SOGGA run on trigonal PbZnSeTe (#156), 2D slab, 3L finished: calculated electronic band gap = 0.48 eV
HSE06 run on monoclinic TiRuO3 (#11) finished: calculated Eg (direct) = 2.241 eV